* TaIr2AlSb2 (space group #122): r2SCAN+rVV10 heat of formation -0.57 eV atom⁻¹